First-principles data

According to r2SCAN, the Al-W complex formed by replacing two Cu atoms with one Al and one W in cubic copper (Fm3̄m, #225) (supercell, N_sites = 108) has an Al–W separation in the most stable configuration found of 2.66 Å.